{"compound": "amorphous SiO₂ with a free OH density of 1.4 nm⁻²", "system": "etch step (*O)SiF3 + HF(g) → *OH + SiF4(g) (HF breaking the last Si-O back bond; once the site has reacted with 2 HF), reacting Si initially has nearest neighbors F at 1.56, 1.57 and 1.58 Å and O at 1.59 Å and loses its bond to the one at 1.59 Å, 1.45 nm² cell", "method": "r2SCAN+rVV10", "remark": "one patch of a glass that a learned potential made; one site of one small amorphous model; the surface is metastable, as it has a lower form", "Si-F distance at the transition state (a bond that the reaction forms) [Å]": 1.87, "O-H distance at the transition state (a bond that the reaction forms) [Å]": 1.18, "scissile F–H bond length in the transition structure [Å]": 1.19, "scissile Si–O bond length in the transition structure [Å]": 1.73, "ν_imag(TS) (lower bound) [cm⁻¹]": 744}
{"compound": "Si(100) 2×1 with both atoms of every dimer bearing one F", "system": "etch step F(g) → F (on the site's own Si), with the surface's Ge-Si (the named bond) parted (the first reaction of F• near the Si-Ge back bond of (*Ge)2(*SiF)SiF; Ge in place of two of the site's Si neighbours), A = 1.18 nm² per surface cell", "method": "r2SCAN+rVV10", "remark": "the etchant has already bound at the start; the saddle may be that of another motion", "Si-F separation at the saddle point (bond formed in the reaction) [Å]": 2.46, "lower bound on ν‡, the imaginary frequency at the saddle point [cm⁻¹]": 111}